Crystal  Space group  Case  Method  Remark  Ionization energy [eV]
BiSbSe3  R3m  sheet, 3 layers  DFT-PBE  doubtful  5.36
W2Se3S  Cm  sheet, 2 layers  RPBE  doubtful  5.16
monoclinic zirconium dioxide(0 1 0)  P21/c  7.8 Å thick film  r2SCAN+rVV10  -  3.84
1T-HfSe2  P-3m1  sheet, 2 layers  DFT-HSE06  -  5.97
LiNbS3(11-20)  R3c  6.3 Å thick film  HSE06@PBE  -  6.66
KCdSb(1 0 0)  P4/nmm  14.4 Å thick film  DFT-PBEsol  -  3.25
ordered GaAs0.8Sb0.2(1 0 0)  Imm2  4.1 Å thick film  DFT-PBE  -  4.98
Ge2Bi2Se5  P-3m1  atomically thin sheet, 1L  PBE0@PBE  -  6.02